Computed values

hexagonal VNiSi (space group #194) was studied in SevenNet-l3i5 (machine-learned potential), where its G_Hill equals 87.73 GPa, its Hill-averaged Young's modulus equals 238.5 GPa, its ΔE (vs. Pnma phase) equals 61.88 meV atom⁻¹, its polycrystalline Poisson's ratio ν (Hill average) equals 0.359, its speed of sound (longitudinal, polycrystalline) equals 7.936 km s⁻¹ and its polycrystalline shear wave velocity equals 3.722 km s⁻¹.

Sc6Se5 (space group C2/m) was studied in PET-MAD-S 1.6 (machine-learned potential), where its G_Hill equals 48.97 GPa, its Hill-averaged Young's modulus equals 122.6 GPa, its polycrystalline Poisson's ratio ν (Hill average) equals 0.251, its speed of sound (longitudinal, polycrystalline) equals 5.569 km s⁻¹, its polycrystalline shear wave velocity equals 3.209 km s⁻¹ and its Θ_D (elastic) equals 383.9 K.

Within MACE-MPA-0 (machine-learned potential), trigonal Ru7Rh2Ni (space group #156) is found to have a G_Hill of 171.6 GPa, a Hill-averaged Young's modulus of 434.4 GPa, a C11 of 596.1 GPa, a C12 of 194.9 GPa, a C13 of 173.0 GPa and a C33 of 520.7 GPa.

Within SevenNet-l3i5 (machine-learned potential), monoclinic NiTi2Ge2 (space group #12) is found to have a G_Hill of 48.91 GPa, a Hill-averaged Young's modulus of 130.6 GPa, a polycrystalline Poisson's ratio ν (Hill average) of 0.335, a speed of sound (longitudinal, polycrystalline) of 5.447 km s⁻¹, a polycrystalline shear wave velocity of 2.716 km s⁻¹ and a Θ_D (elastic) of 367.8 K.